Computed values

With DFT (r2SCAN), we obtain for a Mg4Sb2O(001) slab (I4/mmm) (21.6 Å film) a VBM depth below vacuum of 4.37 eV.